Relaxed structures from a DFT study of hexafluoroacetylacetone (enol) adsorbed on Si(111), with one Cl on each top Si atom

They can include metastable forms and reference structures, such as a clean host or a free molecule. Learned potentials proposed many of the starting structures, and made any amorphous part.

A slab (C5Cl9F6H11O2Si54), relaxed in r2SCAN+rVV10 with the first 27 atoms held:
87
Lattice="11.531 0 0 -5.7655 9.9862 0 0 0 32" pbc="T T F"
H 1.921 1.11 5
H 5.765 1.11 5
H 9.609 1.11 5
H 0 4.439 5
H 3.843 4.439 5
H 7.687 4.439 5
H -1.922 7.767 5
H 1.921 7.767 5
H 5.765 7.767 5
Si 1.922 1.11 6.495
Si 5.766 1.11 6.495
Si 9.609 1.11 6.495
Si 0 4.438 6.495
Si 3.844 4.438 6.495
Si 7.687 4.438 6.495
Si -1.922 7.767 6.495
Si 1.922 7.767 6.495
Si 5.766 7.767 6.495
Si 0 0 7.28
Si 3.844 0 7.28
Si 7.687 0 7.28
Si -1.922 3.329 7.28
Si 1.922 3.329 7.28
Si 5.766 3.329 7.28
Si -3.844 6.657 7.28
Si 0 6.657 7.28
Si 3.844 6.657 7.28
Si 0.001 0 9.629
Si 3.844 -0.001 9.629
Si -1.921 3.328 9.628
Si 1.922 3.328 9.629
Si 5.765 3.328 9.628
Si -3.843 6.658 9.628
Si 0.002 6.659 9.628
Si 3.842 6.659 9.628
Si 1.922 9.984 9.629
Si 0.001 2.218 10.416
Si 3.845 2.218 10.416
Si 7.688 2.217 10.411
Si -1.919 5.548 10.411
Si 1.923 5.547 10.416
Si 5.764 5.549 10.41
Si -3.842 8.876 10.417
Si 0.001 8.877 10.419
Si 3.845 8.877 10.418
Si 0.001 2.218 12.772
Si 3.845 2.218 12.772
Si 7.689 2.214 12.765
Si -1.915 5.549 12.765
Si 1.923 5.548 12.771
Si 5.763 5.549 12.763
Si -3.842 8.876 12.773
Si 0.001 8.878 12.776
Si 3.844 8.877 12.774
Si 1.923 1.109 13.544
Si 5.768 1.112 13.547
Si 9.611 1.11 13.547
Si 0.004 4.437 13.542
Si 3.845 4.436 13.539
Si 7.689 4.438 13.512
Si -1.92 7.765 13.544
Si 1.923 7.766 13.545
Si 5.768 7.766 13.541
Cl 1.923 1.109 15.606
Cl 5.781 1.123 15.608
Cl 9.601 1.124 15.607
Cl -0.004 4.438 15.601
Cl 3.848 4.435 15.601
Cl 7.673 4.444 15.578
Cl -1.92 7.751 15.608
Cl 1.927 7.764 15.605
Cl 5.769 7.765 15.606
F 3.702 6.584 18.076
F -1.787 3.241 18.216
F -1.885 5.407 18.227
O 7.121 3.102 18.674
H 5.589 3.514 18.708
O 4.886 4.241 18.778
C 7.645 4.218 18.75
C -2.347 4.289 18.809
C 6.918 5.443 18.835
C 5.556 5.359 18.852
H 7.417 6.397 18.884
F 5.358 7.71 18.906
C 4.66 6.575 19.007
F -1.956 4.308 20.096
F 4.068 6.554 20.21

A slab (C5Cl9F6H11O2Si54), relaxed in r2SCAN+rVV10 with the first 27 atoms held:
87
Lattice="11.531 0 0 -5.7655 9.9862 0 0 0 32" pbc="T T F"
H 1.921 1.11 5
H 5.765 1.11 5
H 9.609 1.11 5
H 0 4.439 5
H 3.843 4.439 5
H 7.687 4.439 5
H -1.922 7.767 5
H 1.921 7.767 5
H 5.765 7.767 5
Si 1.922 1.11 6.495
Si 5.766 1.11 6.495
Si 9.609 1.11 6.495
Si 0 4.438 6.495
Si 3.844 4.438 6.495
Si 7.687 4.438 6.495
Si -1.922 7.767 6.495
Si 1.922 7.767 6.495
Si 5.766 7.767 6.495
Si 0 0 7.28
Si 3.844 0 7.28
Si 7.687 0 7.28
Si -1.922 3.329 7.28
Si 1.922 3.329 7.28
Si 5.766 3.329 7.28
Si -3.844 6.657 7.28
Si 0 6.657 7.28
Si 3.844 6.657 7.28
Si 3.844 -0.001 9.628
Si 7.687 -0.001 9.629
Si 11.53 -0.001 9.628
Si 1.921 3.329 9.628
Si 5.767 3.33 9.628
Si 9.608 3.329 9.628
Si 0 6.656 9.629
Si 3.843 6.656 9.629
Si 7.687 6.655 9.629
Si -0.001 2.219 10.412
Si 3.846 2.22 10.41
Si 7.687 2.218 10.416
Si -1.921 5.547 10.418
Si 1.922 5.546 10.417
Si 5.765 5.547 10.419
Si -3.844 8.874 10.41
Si 0 8.875 10.416
Si 3.844 8.875 10.415
Si -0.006 2.221 12.766
Si 3.846 2.22 12.763
Si 7.686 2.218 12.771
Si -1.921 5.545 12.774
Si 1.921 5.546 12.773
Si 5.764 5.546 12.777
Si -3.845 8.872 12.764
Si 0.001 8.875 12.772
Si 3.843 8.875 12.77
Si 1.921 1.109 13.514
Si 5.764 1.108 13.541
Si 9.608 1.107 13.541
Si 0.001 4.436 13.548
Si 3.842 4.435 13.546
Si 7.688 4.436 13.545
Si -1.922 7.766 13.538
Si 1.923 7.764 13.543
Si 5.765 7.767 13.543
Cl 1.941 1.112 15.579
Cl 5.763 1.109 15.603
Cl 9.614 1.107 15.6
Cl 0.008 4.421 15.608
Cl 3.834 4.423 15.608
Cl 7.69 4.434 15.607
Cl -1.929 7.762 15.603
Cl 1.923 7.764 15.603
Cl 5.77 7.782 15.606
F 0.118 8.861 18.062
F 11.467 0.04 18.228
F -0.15 2.207 18.207
O 2.464 2.34 18.722
C 0.398 1.157 18.81
C 1.938 1.222 18.766
O 4.695 1.2 18.815
H 3.989 1.928 18.758
H -3.602 9.027 18.849
C -3.102 9.982 18.827
C 4.025 0.08 18.857
F -1.539 7.714 18.863
C -0.843 8.848 18.99
F -0.005 1.147 20.093
F -0.255 8.845 20.194

A slab (C5Cl9F6H11O2Si54), relaxed in r2SCAN+rVV10 with the first 27 atoms held:
87
Lattice="11.531 0 0 -5.7655 9.9862 0 0 0 32" pbc="T T F"
H 1.921 1.11 5
H 5.765 1.11 5
H 9.609 1.11 5
H 0 4.439 5
H 3.843 4.439 5
H 7.687 4.439 5
H -1.922 7.767 5
H 1.921 7.767 5
H 5.765 7.767 5
Si 1.922 1.11 6.495
Si 5.766 1.11 6.495
Si 9.609 1.11 6.495
Si 0 4.438 6.495
Si 3.844 4.438 6.495
Si 7.687 4.438 6.495
Si -1.922 7.767 6.495
Si 1.922 7.767 6.495
Si 5.766 7.767 6.495
Si 0 0 7.28
Si 3.844 0 7.28
Si 7.687 0 7.28
Si -1.922 3.329 7.28
Si 1.922 3.329 7.28
Si 5.766 3.329 7.28
Si -3.844 6.657 7.28
Si 0 6.657 7.28
Si 3.844 6.657 7.28
Si 7.689 -0.001 9.629
Si -1.921 3.328 9.629
Si 1.923 3.327 9.628
Si 5.767 3.328 9.629
Si -3.842 6.657 9.628
Si 0.001 6.657 9.628
Si 3.846 6.657 9.628
Si -5.764 9.985 9.628
Si -1.921 9.985 9.629
Si 0.001 2.217 10.413
Si 3.846 2.217 10.415
Si 7.689 2.218 10.417
Si -1.92 5.546 10.415
Si 1.924 5.547 10.411
Si 5.768 5.547 10.415
Si -3.842 8.875 10.417
Si 0.002 8.875 10.415
Si 3.846 8.876 10.414
Si 0.001 2.215 12.768
Si 3.847 2.215 12.771
Si 7.689 2.217 12.773
Si -1.921 5.547 12.771
Si 1.924 5.548 12.765
Si 5.77 5.547 12.77
Si -3.842 8.874 12.773
Si 0.002 8.875 12.77
Si 3.846 8.875 12.769
Si 1.924 1.107 13.541
Si 5.769 1.106 13.545
Si 9.611 1.107 13.543
Si 0.004 4.435 13.531
Si 3.846 4.437 13.531
Si 7.69 4.436 13.545
Si -1.918 7.765 13.543
Si 1.925 7.765 13.537
Si 5.767 7.765 13.544
Cl 1.923 1.11 15.603
Cl 5.768 1.099 15.605
Cl 9.614 1.106 15.604
Cl 0.016 4.434 15.597
Cl 3.86 4.442 15.595
Cl 7.693 4.438 15.606
Cl -1.908 7.761 15.603
Cl 1.941 7.766 15.598
Cl 5.767 7.764 15.606
F 3.925 2.15 18.074
F -0.819 5.972 18.299
F 0.118 7.928 18.296
H 3.673 5.731 18.747
O 2.509 6.809 18.693
C 1.594 4.644 18.822
O 3.954 4.759 18.82
C 1.523 6.067 18.761
F 1.917 1.909 18.856
H 0.708 4.032 18.856
C 2.838 4.082 18.86
C 0.135 6.728 18.866
C 3.061 2.586 18.995
F 3.568 2.308 20.204
F -0.178 6.873 20.166

A slab (C5Cl9F6H11O2Si54), relaxed in r2SCAN+rVV10 with the first 27 atoms held:
87
Lattice="11.531 0 0 -5.7655 9.9862 0 0 0 32" pbc="T T F"
H 1.921 1.11 5
H 5.765 1.11 5
H 9.609 1.11 5
H 0 4.439 5
H 3.843 4.439 5
H 7.687 4.439 5
H -1.922 7.767 5
H 1.921 7.767 5
H 5.765 7.767 5
Si 1.922 1.11 6.495
Si 5.766 1.11 6.495
Si 9.609 1.11 6.495
Si 0 4.438 6.495
Si 3.844 4.438 6.495
Si 7.687 4.438 6.495
Si -1.922 7.767 6.495
Si 1.922 7.767 6.495
Si 5.766 7.767 6.495
Si 0 0 7.28
Si 3.844 0 7.28
Si 7.687 0 7.28
Si -1.922 3.329 7.28
Si 1.922 3.329 7.28
Si 5.766 3.329 7.28
Si -3.844 6.657 7.28
Si 0 6.657 7.28
Si 3.844 6.657 7.28
Si 7.687 0 9.629
Si -1.923 3.329 9.629
Si 1.922 3.328 9.628
Si 5.766 3.329 9.628
Si -3.844 6.657 9.629
Si 0 6.657 9.629
Si 3.844 6.657 9.629
Si -5.766 9.984 9.628
Si -1.922 9.985 9.629
Si 0 2.218 10.412
Si 3.845 2.218 10.413
Si 7.687 2.219 10.416
Si -1.922 5.548 10.416
Si 1.922 5.547 10.414
Si 5.766 5.548 10.416
Si -3.843 8.875 10.417
Si 0 8.876 10.416
Si 3.844 8.876 10.416
Si -0.002 2.217 12.766
Si 3.845 2.22 12.768
Si 7.685 2.22 12.771
Si -1.924 5.549 12.771
Si 1.923 5.549 12.769
Si 5.765 5.549 12.772
Si -3.845 8.874 12.773
Si -0.001 8.877 12.772
Si 3.843 8.876 12.771
Si 1.922 1.11 13.533
Si 5.764 1.109 13.543
Si 9.608 1.109 13.539
Si 0 4.436 13.53
Si 3.844 4.438 13.54
Si 7.687 4.438 13.544
Si -1.921 7.767 13.546
Si 1.922 7.768 13.542
Si 5.764 7.766 13.546
Cl 1.93 1.103 15.598
Cl 5.763 1.111 15.606
Cl 9.609 1.113 15.601
Cl 0.004 4.427 15.596
Cl 3.849 4.43 15.602
Cl 7.687 4.437 15.606
Cl -1.917 7.763 15.607
Cl 1.923 7.76 15.602
Cl 5.759 7.768 15.606
F 5.681 9.934 18.094
F 0.827 5.987 18.29
F 2.989 6.154 18.297
H 2.871 1.983 18.75
O 3.217 3.528 18.692
O 2.173 1.251 18.824
F 10.216 1.569 18.844
C 0.885 3.231 18.822
C 2.08 4.008 18.76
C 1.026 1.874 18.861
H -0.09 3.69 18.855
C 1.955 5.541 18.863
C -0.152 0.926 19
F -0.145 0.366 20.218
F 1.917 5.887 20.162
